Compound  Space group  experimental value  Functional  Remark  ΔHf [eV per atom]
Hf2NbN3  P-3m1  -  DFT-PBEsol  -  -1.7
AuCu3-type In3Sc  -  -  DFT-PBE  -  -0.3
BN  Fmm2  BN (phase not stated): formation enthalpy -254.4 kJ/mol (298 K)  rev-vdW-DF2  -  -1.4
Al3GaPSb2As  Pm  -  DFT-r2SCAN  -  -0.4
TiN  P63/mmc  TiN (cubic, Fm-3m): formation enthalpy -338 kJ/mol (298 K)  BLYP  doubtful: it includes the strain energy of another functional's geometry  -1.9
Ca4CsAsO3  P-6m2  -  revTPSS  doubtful: it includes the strain energy of another functional's geometry  -1.9
Ge2Sn3O10  Cmmm  -  DFT-r2SCAN  -  -1.8
WTiC  P3m1  -  DFT-r2SCAN  -  -0.6